Simulation summary

NaAlSe2 (I4/mcm), (100) surface, 7.5 Å film by HSE => electron affinity χ 3.3 eV
Nb₂RhCo₂ (P4/mbm), Ag replacing Rh, 1 in every 6 substituted by MACE-MPA-0 (machine-learned potential) => substitutional energy 1.1 eV
Ca₄ZnO₅ (110) (I4), slab thickness = 10.4 Å by LDA (remark: doubtful: it includes the strain energy of another functional's geometry) => specific surface energy 1.4 J/m²
MgZn₄O₅ (010) (Immm), slab thickness = 8.5 Å by HSE => IP 5.8 eV
LaYRhCu (110) (F-43m), slab thickness = 9.9 Å by PBEsol+DMFT => maximum PM-phase persistent d-shell moment 0.026 μ_B, maximum equal-time d-shell moment 1.202 μ_B, quasiparticle mass renormalization 1.016
Ba₃Sb₂P (P-62m), Sn replacing Sb, Sn doping level: 12.5% by r²SCAN => net μ_spin per cell 1 μ_B, maximum atom-resolved spin moment 0.225 μ_B
CaPtGe (001) (P2₁/c), slab thickness = 7.0 Å by HISS => density of states N(E) averaged over approximately EF ± 0.2 eV 0.438 states/eV per atom
PbFCl-type EuOCl (P4/nmm), F substituting for O, 1 in 8 by SevenNet-0 (machine-learned potential) => substitutional energy -2.6 eV